Calculated properties

BaAgSb (barium silver antimonide) (P6₃/mmc) by DFT (PBEsol) => lowest Γ-point phonon frequency excluding acoustic modes (imaginary reported as negative) 53.55 cm^-1